We ran r²SCAN on Cl solute atom at the Σ3 (112) symmetric tilt grain boundary about [1-10] in fcc Rh (one solute atom per 0.71 nm²) (remark: not checked against measurements) and found that its solute energy at the most stable free-surface site on either side of the fracture, relative to substitutional solution in bulk Rh (negative = segregates) is -5.33 eV. We ran r²SCAN on Ti at the Rh(111)/β-Si3N4(0001) coincidence interface (one solute atom per 1.56 nm², matched at 25:3 surface cells, rotated by 30°, Si3N4 strained by 2% and 2%) (remark: not checked against measurements; an idealized interface, with no sites tried inside the Si3N4; the host has moments that may be an artifact) and found that its surface segregation energy E_seg^surf relative to substitution in bulk Rh, solute on the Rh fracture surface (negative if bound) is -0.45 eV.